Formula, Case, Theory, Remark, Result
P at the fcc Ir Σ9 (221)[1-10] symmetric tilt GB, "substituting on the most open Ir site, one solute atom per 0.89 nm²", DFT (r2SCAN), this method missed its lab check, energy change on moving the solute from a substitutional site in bulk Ir to the segregation site -1.38 eV
TiN(001)/m-HfO2(010)/TiN(001) stack with 3.7 extra O atoms per nm², "O on N's site (4.2 Å into the electrode from the electrode's outer plane; nearest its centre are O at 0.0 Å, Ti at 2.2 Å and Ti at 2.2 Å) in a stack", PBEsol on r²SCAN geometries, atoms' shifts narrowly missed their lab check; one small model of the interface, "defect-induced initial-state Ti 2p binding-energy shift averaged over 4 atoms 2.2 Å from the defect center (lower-valued of 2 site types at that distance) 0.01 eV; defect-induced Ti 2p BE shift without final-state effects (mean of 2 atoms 2.2 Å from the defect center, higher signed value of the 2 site types there) 0.07 eV; defect-induced initial-state N 1s binding-energy shift averaged over 2 atoms 2.9 Å from the defect center -0.01 eV; defect-induced initial-state N 1s binding-energy shift averaged over 8 atoms 3.0 Å from the defect center 0.06 eV"